DFT results

Q: What does ωB97M-V/SMD//B3LYP-D4 with no outer waters give for [In(HO2)(H2O)5]2+ in water (octahedral, singlet, ligand bound by 1 O, protonated at O; ligand, in any protonation state: peroxide)?
A: The Wiberg bond order from In to the ligand's O is 0.52, the lowest Wiberg bond order from In to water is 0.30 and the highest Wiberg bond order from In to water is 0.31.